We ran r²SCAN+rVV10 on one Ne atom in non-crystalline Si₃N₄ (bottleneck of one cell, ring = 5 Si + 5 N, d(bottleneck center–nearest atom) = 1.69 Å in the unperturbed host, guest–host d_min = 2.07 Å for Ne···N) (remark: not checked against measurements; a learned potential made the glass) and found that its Ea for permeation (highest transition state on the easiest route through the glass vs. the free gas) is 4.06 eV, its activation energy for diffusion, from the most stable site to the top of the easiest path through the glass is 3.54 eV and its zero-point contribution to the permeation barrier is 0.06 eV.
When a C atom (in C8H20HfN2; bonded to 2 H, N and C; one of 4 alike) of the adsorbed product of the step O-H* + O-Hf(NEt2)3* → (O)2Hf(NEt2)2* + HNEt2 (earlier: Hf(NEt2)4 binds at O-H and loses NEt2 as HNEt2) on (1̄11)-oriented monoclinic HfO₂ after surface hydroxylation (2.3 × 10¹⁴ terminal and 2.3 × 10¹⁴ bridging OH groups/cm²) (θ = 0.76 nm⁻²) is calculated with PBEsol ΔSCF on r²SCAN+rVV10 geometries (remark: its lab check passed, but had no case like this; the product may have lower forms), the C 1s core-level binding energy (CLBE, from the surface's pre-adsorption vacuum level, aligned to one measured peak) is 290.10 eV.
We ran GGA-PBEsol on polar orthorhombic (Pca21) ZrO2 with Tm on 18.8% of the cation sites and compensating vacancies on 4.69% of the O sites (stress-free, one quasi-random Zr26Tm6O61 cell) (remark: not checked against measurements; the polar phase is strongly distorted) and found that its bulk modulus (Voigt–Reuss–Hill average) is 189 GPa and its shear modulus G (VRH) is 80 GPa.
We ran rev-vdW-DF2//r²SCAN+rVV10 on the reaction Ru(tmm)(CO)3 → C7H5O3Ru* + H* (by C-H scission; Ru(tmm)(CO)3 = tricarbonyl(trimethylenemethane)ruthenium) at a full inhibitor layer of acetic acid (bound by AcOH → C2H3O2* + ½ H2; 7.6 per nm²) on Ru(0001) (clean surface) (1.57 nm² of surface per supercell) (remark: not checked against measurements; from a constrained structure, not a true saddle; the inhibitors move aside, over an unknown barrier) and found that its apparent barrier (transition state vs. separated reactants) is 5.35 eV, its activation energy Ea referenced to the adsorbed state is 5.65 eV and its ΔE‡ shift of the TS level by the inhibitor (inhibited − uninhibited, best site on each) is 8.38 eV.
We ran HSE06 on r²SCAN geometries (VASP) on Sn on Sb's site at the intrinsic stacking fault on (111) in AlSb (space group F4̄3m) (charge q = -1, vs. the same site in the bulk on the polar fault's lower-energy side) (remark: not checked against measurements; uncertain by about 0.005 eV from the potential step across the fault) and found that its segregation energy E_seg (negative if favourable) in locally hexagonal stacking, 0.5 Å from the fault centre on the anion-face side is 0.005 eV, its E_seg (hexagonal stacking, 3.1 Å from the fault midplane toward the cation face) is 0.004 eV and its segregation energy E_seg (negative if favorable) in locally cubic stacking, 4.0 Å from the fault center on the anion-face side is 0.001 eV.
We ran rev-vdW-DF2 on AlB2-type ZrB₂ (remark: not checked against measurements) and found that its formation energy per atom is -1.04 eV atom⁻¹. Experiment gives it a formation enthalpy of -322.59 kJ/mol (298 K).
We ran HSE on an O vacancy in amorphous In-Ga-Zn oxide (In:Ga:Zn = 2:1:1) (171-atom sample no. 7) (remark: a learned potential made the glass; not checked against measurements; the RPA puts such levels lower in energy) and found that its CTL (+2/0) depth from the CBM, most stable site at each charge is -0.27 eV.
We ran r²SCAN on a free-standing 1.72 nm thick (110) film of AlPt (space group P2₁3) (30-layer slab, Al-terminated on both sides, surface layer 0.65 Å above the next Al/Pt layer before relaxation) (remark: this method missed its lab check on elements' work functions) and found that its work function is 4.69 eV.
We ran r²SCAN+rVV10 on the ligand transfer F* + SiCl2(CH3)2 → Cl* + SiFCl(CH3)2, which hands Cl to a top Al atom (originally bonded to 3 O and 3 F) on fluorinated α-Al₂O₃(0001) with 15.3×10¹⁴ F/cm² (periodic surface cell, 1.37 nm² in area) and found that its chlorine-aluminum distance in the transition-state geometry, for the bond that forms is 2.70 Å, its silicon-fluorine distance in the transition-state geometry, for the bond that forms is 1.95 Å, its Si-Cl separation at the saddle point (bond broken in the reaction) is 2.72 Å, its F–Al distance at the saddle point, shorter of two bonds broken by the reaction is 1.88 Å, its F-Al distance at the transition state, a bond that the reaction breaks, longer of two is 2.26 Å and its lower bound on the magnitude of the transition-state imaginary frequency is 140 cm-1.
When the gas-phase dissociative electron attachment e⁻ + MgH(iPr) → Mg(iPr) + H⁻ is calculated with ωB97M-V//ωB97X-D3(BJ) (remark: not checked against measurements), the Eth (thermochemical, 0 K) is 2.19 eV.
When Cu (space group Fm3̄m) (uniaxial tension along [100] superimposed on a constant hydrostatic pressure of 4 GPa, other stress components relaxed, stress and strain relative to the hydrostatic state) is calculated with r²SCAN (remark: past the first instability in r2SCAN), the lateral strain normal to both the tensile axis and [010] at 10% elongation is -3.3 %, the lateral strain normal to both the tensile axis and [010] at 12.5% elongation is -3.9 %, the lateral strain normal to both the tensile axis and [010] at 15% elongation is -4.3 %, the lateral strain normal to both the tensile axis and [010] at 17.5% elongation is -4.8 %, the lateral strain normal to both the tensile axis and [010] at 20% elongation is -5.1 % and the lateral strain normal to both the tensile axis and [010] at 22.5% elongation is -5.4 %.
When an O atom (bonded to 3 Ga at 1.88 to 1.90 Å) in amorphous InGaZnO₄ with a low mass density of 5.53 g cm⁻³ (defect-free, melt-quenched sample 6) is calculated with HSE06 on r²SCAN geometries (remark: such values missed their lab check; a learned potential made the glass), the NQCC C_Q for ¹⁷O is 5.32 MHz.
When the gas-phase ion-pair dissociation e⁻ + GaCl₂(OSiH₃) → GaCl(OSiH₃)⁺ + Cl⁻ + e⁻ is calculated with B2GP-PLYP-D3(BJ)//ωB97X-D3(BJ) (remark: not checked against measurements), the Eth (thermochemical, 0 K) is 8.42 eV.
We ran r²SCAN+rVV10 on a Cl atom (bonded to Zr, and to Si of the surface) of intact adsorbed ZrCl4 on NiSi(010) (clean surface, Pnma indexing, b = shortest axis) (θ = 0.89 nm⁻²) (remark: the thin slab distorts; the surface is metastable, as it has a lower form; a bond of the surface opens) and found that its interatomic distance between bonded Cl and Zr atoms is 2.68 Å, its r(Cl_ads–Si_surf) is 2.18 Å and its vertical distance above the highest heavy atom of the adsorbate-free surface is 2.0 Å.
We ran optB88-vdW//rev-vdW-DF2 on cleavage of hydrogen from surface-bound AlH₂, with AlH and H both staying adsorbed, on RuAl(100) terminated by aluminum (remark: the same calculation in rev-vdW-DF2 missed its lab check) and found that its activation energy from the adsorbed reactant is 0.75 eV.
When COH adsorbed on the Al/Rh termination of RhAl(110) is calculated with rev-vdW-DF2 (remark: this method missed its lab check), the ΔE_form with CH₄, H₂O and H₂ gases as the energy reference is 1.87 eV.
We ran PBE0-D3(BJ)//ωB97X-D3(BJ) on the electron-impact fragmentation of CH₃CF₃ gas into a rearranged CF₃CH₂⁺ cation and the atomic anion H⁻ (parent molecule: 1,1,1-trifluoroethane) (remark: not checked against measurements) and found that its Eth (thermochemical, 0 K) is 12.71 eV.
We ran PBEsol (partly with r²SCAN force constants) + T-matrix and Boltzmann transport on the Mnᵢ defect in 2H-AlN (defect charge +1, conc. 1E20 cm-3, w/o free-carrier scattering, directional avg.) (remark: the same calculation in r2SCAN missed its lab check on dopants that give free carriers; the defect's scattering is probably a little low) and found that its relative decrease in lattice thermal conductivity κL at 300 K is 47 % and its additional thermal resistivity at 300 K is 2.8 m K/kW.
We ran r²SCAN+rVV10 on non-centrosymmetric orthorhombic HfO₂ (Pca2_1) with a cation-site Y fraction of 12.5%, a compensating O-site vacancy fraction of 3.12% and dopant clustering on adjacent sites (relaxed lattice, Hf₂₈Y₄O₆₂ simulation cell) and found that its Z*(Y), mean is 3.93 e, its Z*(Hf), mean is 5.14 e and its Z*(O), mean is -2.58 e.
We ran ωB97M-V//PBE0-D3(BJ) on the gas-phase reaction HfCl4(thf) → HfCl4 + THF (thf: tetrahydrofuran) (remark: not checked against measurements) and found that its bond dissociation energy at 298 K (as an enthalpy) is 93.6 kJ mol⁻¹, its ΔGr at 298 K and 1 bar is 46 kJ mol⁻¹, its ΔGr at 500 K and 1 bar is 13 kJ mol⁻¹ and its ΔGr at 700 K and 1 bar is -19 kJ mol⁻¹.
When the gas-phase reaction Ge(NEtMe)2 → Ge(NHMe)(NEtMe) + C2H4 is calculated with ωB97M-V//PBE0-D3(BJ) (remark: not checked against measurements), the HTS − H_reactants at 298 K, single step is 283.5 kJ mol⁻¹, the one-step free-energy barrier, ΔG‡, at T = 298 K and p = 1 bar is 282 kJ mol⁻¹, the one-step free-energy barrier, ΔG‡, at T = 500 K and p = 1 bar is 281 kJ mol⁻¹ and the one-step free-energy barrier, ΔG‡, at T = 700 K and p = 1 bar is 280 kJ mol⁻¹.
When the reaction O-H* + Zr(NMe2)4 → O-Zr(NMe2)3* + HNMe2 (Zr(NMe2)4 = tetrakis(dimethylamido)zirconium) at a full inhibitor layer of bis(dimethylamino)dimethylsilane (bound by SiMe2(NMe2)2 + H* → SiC4H12N* + C2H7N; 2.1 per nm²) on a-SiO₂ (4.1 OH/nm²) (1.45 nm² supercell, gas pressure 10 Pa) is calculated with transition-state theory on optB88-vdW//r²SCAN+rVV10 (remark: not checked against measurements; one patch of a glass that a learned potential made; the slab has a lower form; with estimated vibrations), the Arrhenius activation energy of the surface reaction starting from the adsorbed state at 250 °C is 0.58 eV, the decadic logarithm of the rate coefficient in s⁻¹ for reaction out of the adsorbed state at 250 °C is 4.4, the log10 of the reverse rate constant in s⁻¹ at 250 °C is 4.0 and the log10 of the reactive sticking coefficient at 250 °C is -6.0.
We ran r²SCAN on bcc Mo Σ3 (111)[11̄0] symmetric tilt grain boundary containing Pd solute (ground-state interstitial site, Γ = 1/0.69 atoms/nm²) (remark: this method missed its lab check) and found that its segregation energy relative to a substitutional site in bulk Mo (negative = favorable segregation) is -0.18 eV.
We ran ωB97M-V//ωB97X-D3(BJ) on dissociative ionisation of gas-phase HSCH₂CH₂SH by electron impact, giving CH₂SH⁺, neutral CH₂SH and 2 outgoing electrons (parent molecule: 1,2-ethanedithiol) (remark: not checked against measurements) and found that its Eth (thermochemical, 0 K) is 10.78 eV.
When an O atom (bonded to 3 In; 2.89 Å from the defect) at interstitial H (charge +1; as a hydroxyl; nearest metals In at 2.5 Å, In at 2.6 Å, Zn at 2.8 Å, In at 3.1 Å and Ga at 3.3 Å) in amorphous In-Ga-Zn oxide (In:Ga:Zn = 10:1:1) is calculated with HSE06 on r²SCAN geometries (remark: such values missed their lab check; a learned potential made the glass), the NQCC C_Q for ¹⁷O is 4.70 MHz.
We ran PBEsol on HSE06 geometries on interstitial N in 3C-SiC (space group F-43m) (3C polytype, charge +2, spin 1/2, about C2v symmetry, nucleus: Si with 4 C at 1.86 to 1.89 Å, 5.3 Å from the atom with the most spin, mean of 4 alike) (remark: the isotropic part lacks core polarization) and found that its A_iso(²⁹Si) is -6.65 MHz and its ²⁹Si anisotropic hyperfine parameter b (with A∥ = a + 2b) is -1.20 MHz.
We ran r²SCAN-D4//ωB97X-D3(BJ) on the gas-phase diatomic RhCl dissociating to Rh + Cl (remark: not checked against measurements; a ground state's spin is unsure; an atom's spin-orbit lowering may be too small) and found that its ΔE_diss(0 K) is 3.57 eV.
When the reaction TaCl5(g) + 9/2 SiH3CH3(g) → TaSi2(s) + 5/2 SiCl2(g) + 27/4 H2(g) + 9/2 CH3(g) is calculated with ωB97M-V with measured sublimation enthalpies and rev-vdW-DF2's formation energy of the solid (remark: this method missed its lab check), the ΔH(298 K) of reaction is 10.78 eV.
We ran r²SCAN+rVV10 on a neutral Sn atom on Si's site in chlorine-covered silicon (001) 2×1 surface (slab model with a 2.36 nm² lateral cell) and found that its mean distance from tin in the sixth atomic layer to its bonded host neighbours is 2.53 Å and its mean length of the Sn atom's bonds to the host (in the ninth atomic layer) is 2.53 Å.
When the gas-phase ion-pair formation e⁻ + HfCp(NMe2) → HfCp⁺ + NMe2⁻ + e⁻ is calculated with B2GP-PLYP-D3(BJ)//ωB97X-D3(BJ) (remark: not checked against measurements; a ground state's spin is unsure), the Eth (thermochemical, 0 K) is 9.44 eV.
When dicarbonyl(methylcyclopentadienyl)(nitrosyl)molybdenum adsorbed on a full inhibitor layer of acetylacetone (enol) (bound by Hacac → C5H7O2* + ½ H2; 2.7 per nm²), less one molecule per cell, on W(110) (clean surface) (1.48 nm² of surface per supercell) is calculated with r²SCAN+rVV10 (remark: not checked against measurements; the adsorbed molecule has taken so much charge that it has all but reacted), the ΔE_ads for the molecularly adsorbed state (negative = stable) is -6.54 eV.
We ran r²SCAN with a full core hole on the mean spectrum of 32 random O atoms in non-crystalline In–Ga–Zn oxide with [In]:[Ga]:[Zn] = 1:3:2 (without defects, with a broadening of 1 eV, energy calibration based on the measured peak position of ZnO) (remark: such values missed their lab check; a learned potential made the glass) and found that its O K-edge absorption threshold (taken at a cross-section of 0.25 Mb) is 532.24 eV, its center of mass of the O K-edge XAS spectrum between 528 and 548 eV is 538.67 eV and its oxygen K-shell absorption peak energy Ep (only peak) is 534.7 eV.